Simulation summary

| Crystal | Symmetry | Method | Result |
|---|---|---|---|
| TiVFe2 | P4/mmm, No. 123 | GGA-PBEsol | net magnetic moment 0.16 μB per atom |
| TiSiC2 | P6_3mc, No. 186 | GGA-PBE | formation energy -0.13 eV per atom |